CdTe (110)/CuAlS2 (110) was studied in r2SCAN+rVV10, where its ideal work of separation equals 0.290 J/m2, its shortest interatomic distance across the interface equals 2.60 Å and its interfacial dipole energy equals -0.422 eV.
Within r2SCAN+rVV10, SrSnO3 (010)/KNbO3 (010), coincidence cell 4 is found to have an ideal work of separation of 1.41 J/m2, a shortest interatomic distance across the interface of 1.96 Å and an interfacial dipole energy of -1.06 eV.
Nb4AlC3 (0001)/ZrTe2 (0001) was studied in r2SCAN+rVV10, where its ideal work of separation equals 1.77 J/m2, its shortest interatomic distance across the interface equals 2.77 Å and its work function difference (Nb4AlC3 minus ZrTe2) equals -0.337 eV.
Within r2SCAN+rVV10, NiSb (10-11)/TiGe2 (111) is found to have an ideal work of separation of 2.19 J/m2, a shortest interatomic distance across the interface of 2.28 Å and a work function difference (NiSb minus TiGe2) of 0.00426 eV.
Within r2SCAN+rVV10, CdAs2O6 (10-11)/SnO2 (100), coincidence cell 2 is found to have an ideal work of separation of 1.24 J/m2, a shortest interatomic distance across the interface of 1.82 Å and an interfacial dipole energy of 0.172 eV.
Zn (0001)/Na2S (111) was studied in r2SCAN+rVV10 (remark: this method failed a lab check: work of separation), where its ideal work of separation equals 0.452 J/m2.
Within r2SCAN+rVV10, Fm-3m Cu(111) on Pnnm In4Te3(010) (remark: this method failed a lab check: work of separation) is found to have an ideal work of separation of 0.759 J/m2.
Pnma PtGe(001) on F-43m ZnSe(100) was studied in r2SCAN+rVV10 (remark: this method failed a lab check: work of separation), where its ideal work of separation equals 0.976 J/m2.
Nb3Te (111)/LiGa (111) was studied in r2SCAN+rVV10, where its ideal work of separation equals 2.61 J/m2, its shortest interatomic distance across the interface equals 2.66 Å and its work function difference (Nb3Te minus LiGa) equals 0.466 eV.
Tl (10-10)/LaCuOS (001) was studied in r2SCAN+rVV10 (remark: this method failed a lab check: work of separation), where its ideal work of separation equals 0.994 J/m2.
P4/mbm Mo3B2(110) on I-4 Ni3P(101), fit 3 was studied in r2SCAN+rVV10, where its ideal work of separation equals 4.84 J/m2, its shortest interatomic distance across the interface equals 1.99 Å and its work function difference (Mo3B2 minus Ni3P) equals -0.156 eV.
KBr (100)/PbTe (100) was studied in r2SCAN+rVV10, where its ideal work of separation equals 0.396 J/m2, its shortest interatomic distance across the interface equals 3.44 Å and its interfacial dipole energy equals -0.887 eV.